DFT results

r2SCAN gives Mo2RhC (P63/mmc) a density of states within about 0.2 eV of the Fermi level of 0.707 states/eV per atom.
r2SCAN gives Ti2NbMo5 (C2/m) a density of states within about 0.2 eV of the Fermi level of 0.941 states/eV per atom.
WC gives Au3Ag3Sn2 (P-6m2) a density of states within about 0.2 eV of the Fermi level of 0.284 states/eV per atom.
optB86b-vdW predicts that Mg4Pt3AuGa2 (C2) (+3% biaxial strain in the (001) plane) has a density of states within about 0.2 eV of the Fermi level of 0.307 states/eV per atom.
LDA gives CaNiSiGe2 (I4mm) (on the lattice of CaPtSiGe2) a density of states within about 0.2 eV of the Fermi level of 0.393 states/eV per atom.
r2SCAN predicts that Hf2Mo (Cmcm) has a density of states within about 0.2 eV of the Fermi level of 1.044 states/eV per atom.
TASK predicts that NbTi3Sb2P2 (P3m1) (-1.5% uniaxial strain along [0001]) has a density of states within about 0.2 eV of the Fermi level of 0.375 states/eV per atom.
WC gives Au6MgAl (Fm-3m) a density of states within about 0.2 eV of the Fermi level of 0.307 states/eV per atom.
r2SCAN+SOC gives BaCrO3 (Pm-3m) (on the lattice of BaMoO3) a density of states within about 0.2 eV of the Fermi level of 0.784 states/eV per atom, a largest spin moment on one atom of 2.229 μB and a largest orbital moment on one atom, in size of 0.038 μB.
SCAN+rVV10 gives LuZrPSe (R3m) (on the lattice of ScZrPSe) a density of states within about 0.2 eV of the Fermi level of 0.264 states/eV per atom and a mean Fermi velocity of 3.632 10⁵ m/s.
GFN1-xTB (tight binding) gives Si2CGe (P-4m2) (at 2.5 GPa) a density of states within about 0.2 eV of the Fermi level of 0.161 states/eV per atom and a mean Fermi velocity of 3.005 10⁵ m/s.
r2SCAN predicts that Rh4Ni (I4/m) (at 2.5 GPa) has a density of states within about 0.2 eV of the Fermi level of 1.438 states/eV per atom.
r2SCAN+SOC gives Ti2Co (I4/mmm) (at 8 GPa) a density of states within about 0.2 eV of the Fermi level of 0.738 states/eV per atom, a largest spin moment on one atom of 1.116 μB and a largest orbital moment on one atom, in size of 0.034 μB.
BEEF-vdW gives TiTa2SiC4 (P3m1) a density of states within about 0.2 eV of the Fermi level of 0.293 states/eV per atom.
r2SCAN-L predicts that VMnIrPt (Pmmm) (remark: doubtful) has a density of states within about 0.2 eV of the Fermi level of 0.863 states/eV per atom, a mean Fermi velocity of 3.278 10⁵ m/s, a spin polarisation near the Fermi level of -13.77 % and a largest spin moment on one atom of 3.071 μB.
HSE06 predicts that Hf3NbCN3 (P3m1) has a density of states within about 0.2 eV of the Fermi level of 0.190 states/eV per atom.
optB88-vdW predicts that BaPdGe3 (I4mm) (-1% uniaxial strain along [110]) has a density of states within about 0.2 eV of the Fermi level of 0.413 states/eV per atom, an energy relative to the unstrained cell of 0.643 meV/atom and a uniaxial stress, positive in tension of -0.884 GPa.
r2SCAN-L predicts that FePt2Pd (P4/mmm) (remark: not the ground state) has a density of states within about 0.2 eV of the Fermi level of 0.770 states/eV per atom, a mean Fermi velocity of 4.928 10⁵ m/s, a spin polarisation near the Fermi level of -23.78 % and a largest spin moment on one atom of 3.125 μB.
HSE06 gives ordered HfTa0.5Nb0.5C2 (Pmm2) a density of states within about 0.2 eV of the Fermi level of 0.237 states/eV per atom.
PBEsol gives HfPt3 (Pm-3m) (on the lattice of TiPt3) a density of states within about 0.2 eV of the Fermi level of 0.066 states/eV per atom, a Drude plasma energy (mean over directions) of 2.291 eV and a resistivity times mean free path, ρλ (mean over directions) of 83.09 10⁻¹⁶ Ω m².
HSE06 gives Au3Li (P4/mmm) (on the lattice of Au3Zn) a density of states within about 0.2 eV of the Fermi level of 0.255 states/eV per atom.
WC predicts that TiCoAl (I4mm) has a density of states within about 0.2 eV of the Fermi level of 0.961 states/eV per atom and a mean Fermi velocity of 2.229 10⁵ m/s.
HSE06 predicts that YNi3Zn2 (P6/mmm) has a density of states within about 0.2 eV of the Fermi level of 0.418 states/eV per atom.
mBEEF gives infinite-layer SrCuO2 (P4/mmm) a density of states within about 0.2 eV of the Fermi level of 0.178 states/eV per atom and a mean Fermi velocity of 6.822 10⁵ m/s.